DFT results

We ran r2SCAN+rVV10 on B2S3 (boron sulfide) (R-3c) and found that its field gradient Vzz (B) is 2.33 ×10²¹ V/m², its field gradient's asymmetry (B) is 0.00, its quadrupole coupling size (B) is 2.28 MHz, its highest NQR line (B) is 1.14 MHz, its field gradient Vzz (S) is 11.7 ×10²¹ V/m² and its field gradient's asymmetry (S) is 0.12.
We ran r²SCAN on AlDy3C (Pm-3m) and found that its shear modulus is 68.7 GPa, its Young's modulus is 162 GPa, its Poisson ratio is 0.18, its density is 7.56 g/cm³, its hydrostatic bulk modulus is 84.0 GPa and its universal anisotropy index is 0.04.
We ran HSE on Tl2NdPmSe4 (P2/m) (remark: 4f levels left out) and found that its theoretical band gap is 1.63 eV.
When PaLiK2S4 (P2/m) is calculated with r2SCAN+rVV10 shifted to the HSE06 gap, the refractive index at 589 nm (at 46° from c) is 2.14, the refractive index at 589 nm (along b) is 2.35 and the refractive index at 589 nm (at 28° from a) is 2.42.
When neptunocene (C16H16Np) is calculated with r2SCAN+rVV10 shifted to the HSE06 gap, the refractive index at 589 nm (along b) is 1.95, the refractive index at 589 nm (at 3° from c) is 1.95 and the refractive index at 589 nm (nearly perpendicular to the bc plane) is 2.01.
When C21H14F2O2 (P-1) is calculated with r2SCAN+rVV10, the energy above hull is 255 meV/atom, the cohesive energy is 5.34 eV/atom and the density is 1.47 g/cm³.
When V2HgCl4 (C2/m) is calculated with r2SCAN+U+rVV10, the mean Bader basin volume (Hg) is 43.4 Å³, the mean Bader basin volume (V) is 11.1 Å³ and the mean Bader basin volume (Cl) is 27.1 Å³.
We ran r²SCAN on oP10-chromium tetraboride and found that its mean Bader charge (Cr) is 0.97 e and its mean Bader charge (B) is -0.24 e.
We ran r2SCAN shifted to the HSE06 gap on SrSi7N10 (Pc) and found that its onset of direct absorption at 1 per μm is 5.94 eV, its theoretical onset above band gap is 0.61 eV, its onset of direct absorption at 10 per μm is 6.27 eV, its direct absorption at 589 nm is 0.00 per μm and its efficiency of an ideal solar cell 0.5 μm thick by direct absorption is 0.0 %.
When VTlO2F2 (P2_1/m) is calculated with r²SCAN, the electron mass (along b) is 0.77 m_e.
We ran r²SCAN on YCoBN (P4/nmm) and found that its unscreened plasma energy of free electrons is 2.51 eV, its least unscreened plasma energy over polarisations is 2.34 eV, its lowest plasmon is 13.91 eV, its sunlight absorbed by an opaque piece is 53 %, its daylight through a 10 nm film is 37 % and its width of hyperbolic range is 0.00 eV.
We ran r²SCAN on InYSi (Cmcm) and found that its unscreened plasma energy of free electrons is 4.91 eV, its least unscreened plasma energy over polarisations is 4.49 eV, its lowest plasmon is 13.54 eV, its plasmonic quality −ε1/ε2 at 633 nm is 0.24, its sunlight absorbed by an opaque piece is 37 % and its daylight through a 10 nm film is 25 %.
When Mn4MoHf (F-43m) is calculated with r2SCAN + SOC, the magnetic anisotropy constant is 0.65 MJ/m³ and the magnetic anisotropy energy is 0.091 meV per magnetic atom.
We ran r²SCAN on Bi2ErO4Br (P4/mmm) (remark: 4f levels left out) and found that its gap slope with pressure is -35.9 meV/GPa, its theoretical gap slope with log volume is 2.44 eV, its theoretical least direct gap slope with log volume is 1.63 eV and its hydrostatic bulk modulus is 68.1 GPa.
We ran HSE on CoSrBaO4 (P2_1/m) and found that its theoretical band gap is 3.29 eV.
When Zn2Au (Cmcm) is calculated with r²SCAN, the unscreened plasma energy of free electrons is 8.41 eV, the least unscreened plasma energy over polarisations is 7.93 eV, the lowest plasmon is 12.50 eV, the plasmonic quality −ε1/ε2 at 633 nm is 0.70, the sunlight absorbed by an opaque piece is 23 % and the daylight through a 10 nm film is 23 %.